First-principles data

r2SCAN meta-GGA gives MnBe2C2 (P-3m1) an energy of formation of -0.04 eV/atom.

r2SCAN meta-GGA predicts that tetragonal Mn₂Rh₂B (P4/mmm, no. 123) has a volume of 13.3 Å³/atom.

DFT (PBE) predicts that tetragonal FeCoIr (I4mm, no. 107) has a volume of 12.5 Å³/atom.

r²SCAN+U predicts that orthorhombic KGe₂V₃O₉ (Cmcm, no. 63) (remark: the magnetic order is undecided) has a net moment of 0.00 μB/atom.

HSE06 hybrid DFT gives Na2CuMnF6 (P21/c) a band gap by HSE06 of 2.48 eV.

r2SCAN meta-GGA predicts that B2 CoBe (remark: the magnetic order is undecided) has a largest atomic moment of 0.51 μB, a magnetisation of 0.31 T, a size of the spin polarisation at Fermi level of 64 % and a lead of parallel spins over the best other order of 3.1 meV per magnetic atom.

r2SCAN meta-GGA predicts that tetragonal Mn₃Al (I4/mmm, no. 139) has a density of 5.94 g/cm³, an energy above competing phases of -24 meV/atom, a cohesive energy of 3.51 eV/atom and a states at Fermi level of 0.54 per eV per atom.

r2SCAN meta-GGA predicts that hexagonal Y₃IrPd₂Tl₃ (P6̄2m, no. 189) has a density of 10.71 g/cm³, a cohesive energy of 4.41 eV/atom and a states at Fermi level of 0.79 per eV per atom.

In experiments on RhPSe (pyrite-type derivative), the density is 7.26 g/cm³ (298 K, ordered, X-ray density). r²SCAN+rVV10 gives orthorhombic RhPSe (Pca2₁, no. 29) a density of 7.19 g/cm³, an energy above competing phases of -136 meV/atom and a cohesive energy of 4.80 eV/atom.

r²SCAN+U predicts that orthorhombic AgFe₂F₇ (Cmc2₁, no. 36) has a density of 4.17 g/cm³.

r2SCAN meta-GGA predicts that monoclinic NaCrH₄ (Cm, no. 8) has an energy of formation of -0.10 eV/atom.

DFT (PBE) predicts that monoclinic AgMnTeO₆ (C2, no. 5) has a volume of 12.4 Å³/atom.

r2SCAN meta-GGA gives CrFeBe4 (P-3m1) a largest atomic moment of 2.48 μB, a magnetisation of 0.00 T, a size of the spin polarisation at Fermi level of 0.0 % and a lead of parallel spins over the best other order of -89 meV per magnetic atom.

DFT (PBE) predicts that hexagonal ScPtSn (P6̄2m, no. 189) has a density of 9.99 g/cm³, an energy above competing phases of 8 meV/atom, a cohesive energy of 5.26 eV/atom and a states at Fermi level of 0.32 per eV per atom.

r2SCAN meta-GGA predicts that orthorhombic KNaPbBr₄ (Imma, no. 74) has an energy of formation of -1.50 eV/atom.

HSE06 hybrid DFT predicts that rhombohedral CsDyMg₂S₄ (R3̄m, no. 166) (remark: 4f levels left out) has a calculated least direct gap of 3.29 eV.

As measured, As2S3 (monoclinic, P21/c) has a density of 3.46 g/cm³ (298 K). As measured, As2S3 (phase not stated) has a cohesive energy of 3.32 eV per atom (heats of formation). r2SCAN meta-GGA predicts that As2S3 (P4132) has a density of 1.87 g/cm³, an energy above competing phases of 41 meV/atom and a cohesive energy of 3.05 eV/atom.

r²SCAN+rVV10 predicts that monoclinic Tl₃ScO₃ (P2₁/m, no. 11) has a calculated least direct gap of 1.97 eV.

r²SCAN+rVV10 gives SrZrSe2S (Pnma) a calculated band gap of 0.74 eV.

rev-vdW-DF2 predicts that triclinic AsClF₆ (P1, no. 1) has a volume of 17.0 Å³/atom.

In the lab, ScBO3 (calcite type, R-3c) shows a density of 3.45 g/cm³. r2SCAN meta-GGA predicts that rhombohedral scandium borate (ScBO₃) (R32, no. 155) has a density of 3.38 g/cm³ and a cohesive energy of 6.95 eV/atom.

r²SCAN+U predicts that orthorhombic Cr₃Ge₅O₁₆ (Imm2, no. 44) (remark: the magnetic order is undecided) has a largest atomic moment of 1.86 μB, a magnetisation of 0.31 T and a size of the spin polarisation at Fermi level of 100 %.

r2SCAN meta-GGA predicts that KCuTe (P63/mmc) has a calculated least direct gap of 1.07 eV.

r2SCAN meta-GGA gives orthorhombic Ni₂SnS₄ (Cmmm, no. 65) an energy of formation of -0.44 eV/atom.